Simulation summary

Calculations on AlTaN (P4/nmm) with DFT (PBEsol) yield an elastic constant C33 of 130.0 GPa, an elastic constant C44 of 21.06 GPa and a Poisson's ratio (Hill average) of 0.316.

With DFT (PBEsol), we obtain for BaMgIn3 (I4mm) an elastic constant C33 of 64.42 GPa, an elastic constant C44 of 22.68 GPa, a Drude plasma energy (mean over directions) of 4.269 eV, a Drude plasma energy (in the basal plane) of 4.798 eV, a resistivity times mean free path, ρλ (mean over directions) of 20.59 10⁻¹⁶ Ω m² and a resistivity times mean free path, ρλ (in the basal plane) of 16.95 10⁻¹⁶ Ω m².

Calculations on Zn$_4$Pt$_3$Rh (P4/mmm) with hybrid DFT (HSE06) yield an elastic constant C33 of 255.3 GPa, an elastic constant C44 of 105.6 GPa, a Poisson's ratio (Hill average) of 0.326, a longitudinal speed of sound in a polycrystal of 4.517 km/s, a transverse speed of sound in a polycrystal of 2.297 km/s and an elastic Debye temperature of 318.2 K.

With DFT (PBEsol), we obtain for Sc2NiGa3 (P3m1) an elastic constant C33 of 106.1 GPa, an elastic constant C44 of 69.74 GPa, a Poisson's ratio (Hill average) of 0.269, a longitudinal speed of sound in a polycrystal of 5.282 km/s, a transverse speed of sound in a polycrystal of 2.969 km/s and an elastic Debye temperature of 386.1 K.

Calculations on KCsTe (R-3m) with DFT-LDA yield an elastic constant C33 of 22.77 GPa, an elastic constant C44 of 5.43 GPa, a Poisson's ratio (Hill average) of 0.338, a longitudinal speed of sound in a polycrystal of 2.452 km/s, a transverse speed of sound in a polycrystal of 1.215 km/s and an elastic Debye temperature of 111.5 K.

With DFT (PBEsol), we obtain for SnHf$_4$C$_2$As (P-6m2) an elastic constant C33 of 302.6 GPa, an elastic constant C44 of 123.5 GPa, a Poisson's ratio (Hill average) of 0.231, a longitudinal speed of sound in a polycrystal of 5.057 km/s, a transverse speed of sound in a polycrystal of 2.991 km/s and an elastic Debye temperature of 389.7 K.

With DFT (PBEsol), we obtain for AuRu$_2$Y$_3$ (P4/mmm) an elastic constant C33 of 149.3 GPa, an elastic constant C44 of 40.86 GPa, a Drude plasma energy (mean over directions) of 4.445 eV, a Drude plasma energy (along c) of 5.425 eV, a resistivity times mean free path, ρλ (along c) of 9.764 10⁻¹⁶ Ω m² and a Poisson's ratio (Hill average) of 0.330.

Calculations on TlOsCl$_6$ (R-3m) with DFT (PBEsol) yield an elastic constant C33 of 47.43 GPa, an elastic constant C44 of 10.67 GPa, a largest spin moment on one atom of 1.499 μB, a Poisson's ratio (Hill average) of 0.320, a longitudinal speed of sound in a polycrystal of 2.017 km/s and a transverse speed of sound in a polycrystal of 1.038 km/s.

With DFT (PBEsol), we obtain for OsKCsO$_4$ (I-4) an elastic constant C33 of 20.00 GPa, an elastic constant C44 of 2.54 GPa, a Poisson's ratio (Hill average) of 0.383, a longitudinal speed of sound in a polycrystal of 2.293 km/s, a transverse speed of sound in a polycrystal of 0.999 km/s and an elastic Debye temperature of 114.6 K.

Calculations on Pb$_2$AsI (R-3m) with DFT (PBEsol) yield an elastic constant C33 of 55.42 GPa, an elastic constant C44 of 28.17 GPa, a Poisson's ratio (Hill average) of 0.280, a longitudinal speed of sound in a polycrystal of 2.917 km/s, a transverse speed of sound in a polycrystal of 1.612 km/s and an elastic Debye temperature of 166.1 K.

With DFT (PBEsol), we obtain for Ti3Zn2In (P4/mmm) an elastic constant C33 of 164.0 GPa, an elastic constant C44 of 95.36 GPa, a Poisson's ratio (Hill average) of 0.298, a longitudinal speed of sound in a polycrystal of 5.336 km/s, a transverse speed of sound in a polycrystal of 2.864 km/s and an elastic Debye temperature of 377.6 K.

Calculations on HfZrTiTe6 (P3m1) with rVV10 yield an elastic constant C33 of 44.56 GPa, an elastic constant C44 of 15.08 GPa and a Poisson's ratio (Hill average) of 0.241.